DFT results

With r2SCAN+rVV10 on rescaled r2SCAN geometries, we obtain for P trapped at a vacancy of Al in cobalt aluminide (CoAl) in Pm-3m (8 Co and 6 Al around P, counting Al vacancy formation relative to pure Al, P supplied by PH3 with loss of H2) (remark: not checked against measurements; run without spin, though r2SCAN would give the crystal moments) a solution energy without ZPE correction of 0.89 eV and an E_sol incl. r2SCAN ZPE of 0.70 eV.
Calculations on a Co dopant on a Ni site in nickel disilicide (NiSi2) in Fm-3m with r²SCAN (remark: not checked against measurements) yield a defect formation energy of dissolved Co, chemical potentials fixed by bulk Co and bulk Ni of -0.62 eV.
With r²SCAN, we obtain for interstitially incorporated Zr in amorphous HfO2 (q = +1 e, Fermi level in mid-gap, arithmetic mean over the global-minimum sites of the cells) (remark: not checked against measurements; a learned potential made the glass; charge or spin leaves the guest in some cells) a solution energy relative to bulk Zr of -0.59 eV and a solution energy with a gas-phase Zr atom as reference of -6.26 eV.
With RPBE on rescaled r2SCAN geometries, we obtain for N trapped at a vacancy of W in WC in P-6m2 (N next to 5 W and 1 C, host C displaced off the lattice sites, including the vacancy's formation, N taken from NH3 with release of H2, removed W referred to the pure element) (remark: not checked against measurements) a solution energy without ZPE correction of 6.85 eV and an E_sol incl. r2SCAN ZPE of 6.45 eV.
Calculations on P trapped at a vacancy of O in IrO2 in P42/mnm (P next to 3 Ir and 1 O, including the vacancy's formation, P taken from P2 gas, removed O referred to the pure element) with r2SCAN+rVV10 on rescaled r2SCAN geometries (remark: not checked against measurements) yield a solution energy without ZPE correction of 1.72 eV and an E_sol incl. r2SCAN ZPE of 1.79 eV.
With HSE06 on r2SCAN geometries, we obtain for interstitially incorporated Rh in amorphous La2Si2O7 (q = -1 e, Fermi level in mid-gap, arithmetic mean over the global-minimum sites of the cells) (remark: not checked against measurements; a learned potential made the glass) a solution energy with a gas-phase Rh atom as reference of -1.23 eV.
Calculations on Ru on C's site in HfC in Fm-3m with optB86b-vdW on r2SCAN geometries (remark: not checked against measurements) yield a solution energy of Ru relative to bulk Ru and diamond of 6.85 eV.
Calculations on an extra Mo atom in hydrogenated amorphous silicon carbonitride (SiCN:H) with 21% H (charge +2, Fermi level at mid-gap, mean over cells' lowest sites) with HSE06 on r2SCAN geometries (remark: not checked against measurements; the glass is a bond-switching model; the guest binds to a flaw of the glass in some cells; the glass settled further in some cells) yield a solution energy with a gas-phase Mo atom as reference of -2.23 eV.
Calculations on Pd on N's site in VN in P-6m2 (rich limits set by the pure elements or spontaneous vacancies, ignoring other compounds) with RPBE on r2SCAN geometries (remark: not checked against measurements) yield a dissolution energy of Pd from bulk Pd (V-rich) of 6.89 eV and a dissolution energy of Pd from bulk Pd (N-rich) of 8.83 eV.
Calculations on a Ge dopant on a Mo site in Al1 Mo3 in Pm-3n with PBEsol on r2SCAN geometries (remark: not checked against measurements) yield a defect formation energy of dissolved Ge, chemical potentials fixed by bulk Ge and bulk Mo of 1.47 eV.
Calculations on Hf on Si's site in Mo3Si in Pm-3n with r²SCAN (remark: not checked against measurements) yield a defect formation energy of dissolved Hf, chemical potentials fixed by bulk Hf and bulk Si of 2.24 eV.
With RPBE on r2SCAN geometries, we obtain for an Ir dopant on a N site in dititanium nitride (Ti2N) in P42/mnm (remark: not checked against measurements) a dissolution energy of Ir with bulk Ir and N2 as reference states of 5.96 eV.
Calculations on Si on Nb's site in NbAl3 in I4/mmm with PBEsol on r2SCAN geometries (remark: not checked against measurements) yield a defect formation energy of dissolved Si, chemical potentials fixed by bulk Si and bulk Nb of 3.75 eV.
With PBEsol on r2SCAN geometries, we obtain for a Re dopant on a Si site in dinickel silicide (Ni2Si) in Pnma (chemical potentials bounded by the elemental phases or spontaneous vacancy formation, competing compounds not considered) (remark: not checked against measurements) a dissolution energy of Re from bulk Re (Ni-rich) of 1.62 eV and a dissolution energy of Re from bulk Re (Si-rich) of 3.49 eV.
With PBEsol on r2SCAN geometries, we obtain for interstitially incorporated Mo in amorphous W2C (largest-void insertion with ionic relaxation, mean of the per-site values) (remark: not checked against measurements; a learned potential made the glass; an estimate, as the glass settled further at some sites) a solution energy relative to bulk Mo of 0.82 eV.
With HSE06 on r2SCAN geometries, we obtain for an extra Sn atom in phosphosilicate glass with one P to eight Si (charge +2, Fermi level at mid-gap, mean over cells' lowest sites) (remark: not checked against measurements; the glass is a bond-switching model) a solution energy with a gas-phase Sn atom as reference of -1.30 eV.
Calculations on Br trapped at a vacancy of Ir in IrSi in Pnma (Br next to 6 Si and 1 Ir, including the vacancy's formation, Br taken from Br2 gas, removed Ir referred to the pure element) with r2SCAN+rVV10 on rescaled r2SCAN geometries (remark: not checked against measurements) yield a solution energy without ZPE correction of 4.14 eV and an E_sol incl. r2SCAN ZPE of 4.17 eV.
Calculations on the C interstitial in N3 Ta4 in I4/mmm (ground-state site, C–Ta coordination number 6, carbon uptake from CH4 with H2 evolution) with RPBE on rescaled r2SCAN geometries (remark: not checked against measurements) yield a solution energy without ZPE correction of 1.07 eV and an E_sol incl. r2SCAN ZPE of 0.54 eV.
With HSE06 on r2SCAN geometries, we obtain for an additional antimony atom in an amorphous SiBCN matrix containing 8% hydrogen (q = +2 e, Fermi level in mid-gap, arithmetic mean over the global-minimum sites of the cells) (remark: not checked against measurements; the glass is a bond-switching model; the guest binds to a flaw of the glass in some cells; charge or spin leaves the guest in some cells; the glass settled further in some cells) a solution energy with a gas-phase Sb atom as reference of -0.06 eV.
Calculations on a vanadium dopant on an Os site in Al1 Os1 in Pm-3m (chemical potentials bounded by the elemental phases or spontaneous vacancy formation, competing compounds not considered) with PBEsol on r2SCAN geometries (remark: not checked against measurements) yield a dissolution energy of V from bulk V (Os-rich) of 0.42 eV and a dissolution energy of V from bulk V (Al-rich) of -0.29 eV.
Calculations on K on Al's site in Ru2Al3 in I4/mmm (the lowest of the inequivalent sites, rich limits set by the pure elements or spontaneous vacancies, ignoring other compounds) with optB86b-vdW on r2SCAN geometries (remark: not checked against measurements) yield a dissolution energy of K from bulk K (Ru-rich) of 5.09 eV and a dissolution energy of K from bulk K (Al-rich) of 6.21 eV.
With PBEsol on rescaled r2SCAN geometries, we obtain for the S interstitial in dimolybdenum carbide (Mo2C) in Pbcn (preferred site, S chemical potential from S2(g)) (remark: not checked against measurements; the lowest interstitial has a host atom off its site, which may take a high barrier to reach; in the undisturbed crystal it would dissolve less, bind to vacancies more strongly and perhaps move faster) a solution energy without ZPE correction of 1.99 eV and an E_sol incl. r2SCAN ZPE of 2.04 eV.
With PBE0-D3(BJ) on r2SCAN+rVV10 geometries, we obtain for one Ar atom in Na2Si2O5 (amorphous) (at the minimum-energy site of one simulation cell, centre 2.35 Å from the closest atom of the guest-free glass, closest contact Ar···Na = 2.73 Å) (remark: not checked against measurements; a learned potential made the glass) an E_sol (vs. free gas, < 0 if bound) of 0.37 eV.
Calculations on interstitially incorporated Ti in amorphous HfO2 (q = +1 e, Fermi level in mid-gap, arithmetic mean over the global-minimum sites of the cells) with DD-PBE0 on r2SCAN geometries (remark: not checked against measurements; a learned potential made the glass; an electronic state is unsure; the glass settled further in some cells; charge or spin leaves the guest in some cells) yield a solution energy with a gas-phase Ti atom as reference of -5.34 eV.
With PBEsol on r2SCAN geometries, we obtain for Cd on Ti's site in TiC in Fm-3m (remark: not checked against measurements) a defect formation energy of dissolved Cd, chemical potentials fixed by bulk Cd and bulk Ti of 7.91 eV.
Calculations on a Fe dopant on a Rh site in rhodium silicide (RhSi) in Pnma (chemical potentials bounded by the elemental phases or spontaneous vacancy formation, competing compounds not considered) with optB86b-vdW on r2SCAN geometries (remark: not checked against measurements) yield a dissolution energy of Fe from bulk Fe (Rh-rich) of 1.17 eV and a dissolution energy of Fe from bulk Fe (Si-rich) of -0.40 eV.
Calculations on interstitially incorporated In in amorphous HfO2 (q = +3 e, Fermi level in mid-gap, arithmetic mean over the global-minimum sites of the cells) with DD-PBE0 on r2SCAN geometries (remark: not checked against measurements; a learned potential made the glass; the glass settled further in some cells) yield a solution energy with a gas-phase In atom as reference of -1.97 eV.
With RPBE on rescaled r2SCAN geometries, we obtain for F trapped at a vacancy in Au in Fm-3m (F next to 12 Au, including the vacancy's formation, F taken from F2 gas) (remark: not checked against measurements; it has a very soft mode at the vacancy, so its vibrations are rough) an E_sol incl. r2SCAN ZPE of -0.74 eV.
Calculations on interstitial Mo in V2AlC in P63/mmc with RPBE on r2SCAN geometries (remark: not checked against measurements; it pushes an atom of Al off its site) yield a solution energy of Mo relative to bulk Mo of 4.25 eV.
Calculations on the In interstitial in titanium silicon carbide (Ti3SiC2) in P63/mmc with RPBE on r2SCAN geometries (remark: not checked against measurements; it pushes an atom of Si off its site) yield a solution energy of In relative to bulk In of 2.01 eV.
Calculations on an additional Ta atom in F-doped silica glass (SiOF) with 7% F (q = +3 e, Fermi level in mid-gap, arithmetic mean over the global-minimum sites of the cells) with r2SCAN+rVV10 on r2SCAN geometries (remark: not checked against measurements; the glass is a bond-switching model) yield a solution energy relative to bulk Ta of 7.02 eV and a solution energy with a gas-phase Ta atom as reference of -1.29 eV.
With RPBE on r2SCAN geometries, we obtain for a Pt dopant on an Al site in rhodium aluminide (RhAl) in Pm-3m (remark: not checked against measurements) a defect formation energy of dissolved Pt, chemical potentials fixed by bulk Pt and bulk Al of 2.03 eV.